First-principles data

| crystal | symmetry | system | functional | remark | isotropic ²⁹Si hyperfine coupling a [MHz] | axial ²⁹Si hyperfine coupling b (A∥ = a + 2b) [MHz] |
|---|---|---|---|---|---|---|
| 3C-SiC | F-43m | Au incorporated on the Si sublattice, 3C polytype, charge -2, spin 1/2, about Cs symmetry, nucleus: Si with 4 C at 1.81 to 1.90 Å, 4.99 Å from the atom with the most spin | PBEsol on HSE06 geometries | the isotropic part lacks core polarization | -5.99 | -0.58 |
| diamond cubic Si | Fd-3m | W on Si's site, charge -1, spin 1/2, about D2d symmetry, nucleus: Si with 4 Si at 2.35 to 2.36 Å, 5.95 Å from the atom with the most spin, mean of 4 alike | DD-PBE0 on HSE06 geometries | the isotropic part lacks core polarization | -2.35 | -0.52 |